Crystal  Symmetry  System  Theory  Result
bixbyite indium oxide  -  substitutional Gd on the In site, on the 24d site with 6 O neighbours at a mean 2.19 Å  DD-RSH-CAM  distance from the Gd atom to its nearest neighbour, O (charge 0) 2.24 Å; displacement of the Gd atom from the lattice site (charge 0) 0.02 Å
wurtzite beryllium oxide  P6₃mc, hexagonal  substitutional Gd on the Be site  DD-RSH-CAM  distance from the Gd atom to its nearest neighbour, O (charge +1) 2.06 Å; displacement of the Gd atom from the lattice site (charge +1) 0.02 Å; distance from the Gd atom to its nearest neighbour, O (charge 0) 2.10 Å; displacement of the Gd atom from the lattice site (charge 0) 0.12 Å; distance from the Gd atom to its nearest neighbour, O (charge -1) 2.07 Å; displacement of the Gd atom from the lattice site (charge -1) 0.39 Å